Calculated properties

## orthorhombic SrSnO3 [Pnma, No. 62]
the Wannier-Mott model (on r2SCAN's masses and permittivity) results
remark: by the Wannier-Mott model
calculated electron–hole binding energy counted in the optical gap E_opt: 0.25 eV

## La2NbSiN5 [Ima2, No. 46]
the Wannier-Mott model (on r2SCAN's masses and permittivity) results
remark: by the Wannier-Mott model
calculated electron–hole binding energy counted in the optical gap E_opt: 0.05 eV

## zinc-blende ZnS
the Wannier-Mott model (on r2SCAN's masses and permittivity) results
calculated electron–hole binding energy counted in the optical gap E_opt: 0.06 eV

## KNbS2 [P63/mmc, No. 194]
the Wannier-Mott model (on r2SCAN's masses and permittivity) results
remark: by the Wannier-Mott model
calculated electron–hole binding energy counted in the optical gap E_opt: 0.05 eV